Computed values

Formula	Space group	System	Theory	Remark	Result
HfTaPd10	C2/m	-	TM	-	density of states within about 0.4 eV of the Fermi level 0.524 states/eV per atom
V2Ag5Au3	Amm2, No. 38	-	PBEsol	doubtful	volume 16 Å³ per atom
Ta3Nb5Au2	Amm2, No. 38	P = 8 GPa	PBEsol	without LO-TO splitting	highest zone-center phonon frequency 236 cm⁻¹
Ca2O5I	C2, No. 5	-	r2SCAN	doubtful: two programs disagree under PBEsol	mean distance to the nearest neighbour 1.999 Å; lattice constant a 10.50 Å; lattice constant b 4.557 Å; lattice constant c 6.540 Å
SrRu2As2	I4/mmm, No. 139	-	AM05	-	volume 19 Å³ per atom
Li2TlBiBr6	R-3, No. 148	-	PET-OMat-S (machine-learned potential)	-	bulk modulus 13 GPa
BiScS3	P2_1/m, No. 11	-	HSE06	-	calculated band gap 2.3 eV
GdGaO3	R-3c	-	HSE06	without LO-TO splitting	highest zone-center phonon frequency 733 cm⁻¹
As3PO4F4	P1, No. 1	-	optB86b-vdW	doubtful: it includes the strain energy of another functional's geometry	energy of mixing from AsOF and POF in the Cc structure -1.118 meV/atom
NaInSnF6	P312, No. 149	-	PBEsol	-	mean electron effective mass 0.66 electron masses
ZrNi5	Cmmm, No. 65	+1.6% [010] uniaxial strain, lateral dimensions fixed	PET-OMAD-S (machine-learned potential)	-	lowest optical phonon at the zone centre (negative if imaginary) 134.1 cm⁻¹
Ta4CuAu2	Cmmm, No. 65	-	EAM (force field)	-	shear modulus (Hill average) 38.66 GPa; Young's modulus (Hill average) 107.5 GPa; Poisson's ratio (Hill average) 0.391; longitudinal speed of sound in a polycrystal 3.679 km/s; transverse speed of sound in a polycrystal 1.560 km/s; elastic Debye temperature 201.7 K